DFT results

gas-phase dissociative ionization e⁻ + AlCl(NHtBu) → Al(NHtBu) + Cl⁺ + 2 e⁻
functional: ωB97M-V//ωB97X-D3(BJ)
remark: not checked against measurements
0 K thermochemical threshold energy: 16.19 eV

gas-phase negative ion formation via e⁻ + NHCl2 → NHCl⁻ + Cl
functional: r2SCAN-D4//ωB97X-D3(BJ)
remark: not checked against measurements
0 K thermochemical threshold energy: 0.82 eV

gas-phase negative ion formation via e⁻ + SOCl → SO⁻ + Cl
functional: PBE0-D3(BJ)//ωB97X-D3(BJ)
remark: not checked against measurements
0 K thermochemical threshold energy: 1.38 eV

gas-phase dissociative ionization e⁻ + NiPr2 → NiPr + iPr⁺ + 2 e⁻, parent molecule: diisopropylaminyl radical
functional: PBE0-D3(BJ)//ωB97X-D3(BJ)
remark: not checked against measurements
0 K thermochemical threshold energy: 10.35 eV